Q: What does r²SCAN+rVV10 give for polar o-HfO2 with 6.25% of the cations replaced by Y and 1.56% of the O sites left vacant as compensation ((111) thin film, in-plane biaxial strain +3%, one Hf30Y2O63 quasirandom supercell, homogeneous ferroelectric switching with the path passing through the tetragonal polymorph) (remark: not checked against measurements; the tetragonal structure is no minimum here, so the path may pass by others)?
A: The switching barrier is 34.5 meV per formula unit, the energy of the reversed state relative to the start, with the dopants left in place is 13.1 meV per formula unit, the spontaneous polarization (half the charge switched along c) is 38.7 μC/cm² and the spontaneous polarization (normal to the film) is 21.8 μC/cm².

Task: estimate the DFT-r2SCAN result for Si,Ti-codoped polar orthorhombic HfO2 (Pca2₁) with 3.12% Si and 3.12% Ti on the cation sites (no applied stress, Hf30SiTiO64 quasirandom supercell (one configuration), homogeneous reversal via polar-spacer layer interchange) (remark: not checked against measurements).
Answer: switching barrier 28.4 meV per formula unit, energy of the reversed state relative to the start, with the dopants left in place 1.3 meV per formula unit and spontaneous polarization (half the charge switched along c) 44.8 μC/cm²